Calculated properties

r2SCAN ΔSCF on r2SCAN+rVV10 geometries predicts that a surface Cu atom (bonded to H and 8 Cu; level with the adsorbate-free surface's top heavy atom; one of 6 alike) beside the adsorbed product of the step H2 → H* + H* (H2 dissociates at a bond to H) on clean (100) surface of copper (coverage 0.99 per nm²) (remark: the product may have lower forms) has a Cu 2p3/2 core-level binding energy (CLBE, Fermi-level reference, aligned to one measured peak) of 932.59 eV, a ΔBE(Cu 2p3/2) vs. the substrate peak of -0.21 eV, a Cu 2p3/2 CLS in the initial-state approximation, relative to the substrate peak of -0.43 eV and a relaxation contribution to the Cu 2p3/2 chemical shift with respect to the substrate peak of 0.22 eV.
r2SCAN ΔSCF on r2SCAN+rVV10 geometries predicts that a surface Cu atom (bonded to O, and to O of the adsorbate; 0.5 Å below the adsorbate-free surface's top heavy atom; one of 2 alike) beside reacted 2,2,6,6-tetramethyl-3,5-heptanedione (enol) (split into C11H19O2 (on Cu) and H (on O)) on clean (111) surface of Cu2O (coverage 0.81 per nm²) (remark: its lab check passed, but had no case like this; another termination may be more stable; the surface is metastable, as it has a lower form; includes a rearrangement of the slab; its calibration, in a metal, may not carry over; other products may be lower; less sure for a transition metal in a compound) has a binding energy Eb of the copper 2p3/2 level with respect to the vacuum level of the surface without adsorbates (calibrated to one measured line) of 937.60 eV.